Computed values

scalar-relativistic r²SCAN predicts that an isolated neutral He–Al atom pair (lowest electronic state found, the interaction energy over the bare nuclei's repulsion) (remark: not checked against measurements) has a screening function χ at an internuclear separation of 0.25 Å of 0.287, a screening function χ at an internuclear separation of 0.3 Å of 0.242, a screening function χ at an internuclear separation of 0.35 Å of 0.210, a screening function χ at an internuclear separation of 0.4 Å of 0.186, a screening function χ at an internuclear separation of 0.45 Å of 0.164 and a screening function χ at an internuclear separation of 0.5 Å of 0.144.
scalar-relativistic r²SCAN predicts that an isolated neutral Ga–Ru atom pair (lowest electronic state found, the interaction energy over the bare nuclei's repulsion) (remark: not checked against measurements) has a screening function χ at an internuclear separation of 0.3 Å of 0.131, a screening function χ at an internuclear separation of 0.35 Å of 0.103, a screening function χ at an internuclear separation of 0.4 Å of 0.0813, a screening function χ at an internuclear separation of 0.45 Å of 0.0659, a screening function χ at an internuclear separation of 0.5 Å of 0.0534 and a screening function χ at an internuclear separation of 0.6 Å of 0.0334.
scalar-relativistic r²SCAN predicts that an isolated neutral Cd–I atom pair (lowest electronic state found, the interaction energy over the bare nuclei's repulsion) (remark: not checked against measurements) has a screening function χ at an internuclear separation of 0.8 Å of 0.0158, a screening function χ at an internuclear separation of 0.9 Å of 0.0113, a screening function χ at an internuclear separation of 1 Å of 0.00800, a screening function χ at an internuclear separation of 1.1 Å of 0.00560, a screening function χ at an internuclear separation of 1.2 Å of 0.00393 and a screening function χ at an internuclear separation of 1.3 Å of 0.00277.
scalar-relativistic r²SCAN predicts that an isolated neutral Kr–Sb atom pair (lowest electronic state found, the interaction energy over the bare nuclei's repulsion) (remark: not checked against measurements) has a screening function χ at an internuclear separation of 0.7 Å of 0.0246, a screening function χ at an internuclear separation of 0.8 Å of 0.0172, a screening function χ at an internuclear separation of 0.9 Å of 0.0120, a screening function χ at an internuclear separation of 1 Å of 0.00862, a screening function χ at an internuclear separation of 1.1 Å of 0.00635 and a screening function χ at an internuclear separation of 1.2 Å of 0.00475.
scalar-relativistic r²SCAN gives an isolated neutral Ar–Ru atom pair (lowest electronic state found, the interaction energy over the bare nuclei's repulsion) (remark: not checked against measurements) a screening function χ at an internuclear separation of 3.25 Å of 3.23e-06.
scalar-relativistic r²SCAN predicts that an isolated neutral Cl–Sr atom pair (lowest electronic state found, the interaction energy over the bare nuclei's repulsion) (remark: not checked against measurements) has a screening function χ at an internuclear separation of 1.1 Å of 0.0102, a screening function χ at an internuclear separation of 1.2 Å of 0.00755, a screening function χ at an internuclear separation of 1.3 Å of 0.00562, a screening function χ at an internuclear separation of 1.4 Å of 0.00414, a screening function χ at an internuclear separation of 1.5 Å of 0.00291 and a screening function χ at an internuclear separation of 1.6 Å of 0.00193.
scalar-relativistic r²SCAN predicts that an isolated neutral Y–Lu atom pair (lowest electronic state found, the interaction energy over the bare nuclei's repulsion) (remark: not checked against measurements) has a screening function χ at an internuclear separation of 0.35 Å of 0.0823, a screening function χ at an internuclear separation of 0.4 Å of 0.0643, a screening function χ at an internuclear separation of 0.45 Å of 0.0510, a screening function χ at an internuclear separation of 0.5 Å of 0.0405, a screening function χ at an internuclear separation of 0.6 Å of 0.0253 and a screening function χ at an internuclear separation of 0.7 Å of 0.0166.
scalar-relativistic r²SCAN gives an isolated neutral Zn–Ge atom pair (lowest electronic state found, the interaction energy over the bare nuclei's repulsion) (remark: not checked against measurements) a screening function χ at an internuclear separation of 0.25 Å of 0.178, a screening function χ at an internuclear separation of 0.3 Å of 0.140, a screening function χ at an internuclear separation of 0.35 Å of 0.109, a screening function χ at an internuclear separation of 0.4 Å of 0.0845, a screening function χ at an internuclear separation of 0.45 Å of 0.0671 and a screening function χ at an internuclear separation of 0.5 Å of 0.0544.
scalar-relativistic r²SCAN predicts that an isolated neutral Xe–Ta atom pair (lowest electronic state found, the interaction energy over the bare nuclei's repulsion) (remark: not checked against measurements; lacks spin-orbit coupling, which matters here) has a screening function χ at an internuclear separation of 2 Å of 0.000237, a screening function χ at an internuclear separation of 2.2 Å of 0.000115, a screening function χ at an internuclear separation of 2.4 Å of 5.23e-05, a screening function χ at an internuclear separation of 2.6 Å of 2.3e-05, a screening function χ at an internuclear separation of 2.8 Å of 1.12e-05 and a screening function χ at an internuclear separation of 3 Å of 6.62e-06.
scalar-relativistic r²SCAN predicts that an isolated pair of neutral Ru and La atoms (lowest electronic state found, the interaction energy over the bare nuclei's repulsion) (remark: not checked against measurements) has a screening function χ at an internuclear separation of 0.35 Å of 0.0883, a screening function χ at an internuclear separation of 0.4 Å of 0.0698, a screening function χ at an internuclear separation of 0.45 Å of 0.0566, a screening function χ at an internuclear separation of 0.5 Å of 0.0464, a screening function χ at an internuclear separation of 0.6 Å of 0.0312 and a screening function χ at an internuclear separation of 0.7 Å of 0.0209.
scalar-relativistic r²SCAN gives an isolated neutral He–Cu atom pair (lowest electronic state found, the interaction energy over the bare nuclei's repulsion) (remark: not checked against measurements) a screening function χ at an internuclear separation of 1.2 Å of 0.00431, a screening function χ at an internuclear separation of 1.3 Å of 0.00290, a screening function χ at an internuclear separation of 1.4 Å of 0.00203, a screening function χ at an internuclear separation of 1.5 Å of 0.00150, a screening function χ at an internuclear separation of 1.6 Å of 0.00116 and a screening function χ at an internuclear separation of 1.8 Å of 0.000791.
scalar-relativistic r²SCAN predicts that an isolated neutral Rh–Ag atom pair (lowest electronic state found, the interaction energy over the bare nuclei's repulsion) (remark: not checked against measurements) has a screening function χ at an internuclear separation of 0.8 Å of 0.0151, a screening function χ at an internuclear separation of 0.9 Å of 0.0102, a screening function χ at an internuclear separation of 1 Å of 0.00707, a screening function χ at an internuclear separation of 1.1 Å of 0.00500, a screening function χ at an internuclear separation of 1.2 Å of 0.00353 and a screening function χ at an internuclear separation of 1.3 Å of 0.00246.